When NaRaH₃ in Imma, no. 74 is calculated with HSE06, the calculated band gap is 3.2 eV.
When ZnBeP2ON4 in Cmc21 is calculated with HSE06, the calculated band gap is 4.2 eV.
When HgIn₄P₄S in R3m, no. 160 is calculated with HSE06, the calculated band gap is 1.2 eV.
We ran HSE06 on LaP in P63/mmc and found that its calculated band gap is 0.2 eV.
When CaAs₂O₆ in C2/c, no. 15 is calculated with r2SCAN, the calculated band gap is 4.0 eV.
When MgBe2S3 in P-4m2 is calculated with HSE06, the calculated band gap is 4.0 eV.
When Ge₄Te₃Se in R3m, no. 160 is calculated with HSE06, the calculated band gap is 0.5 eV.
When CsBaCrN₃ in Cmce, no. 64 is calculated with HSE06, the calculated band gap is 1.6 eV.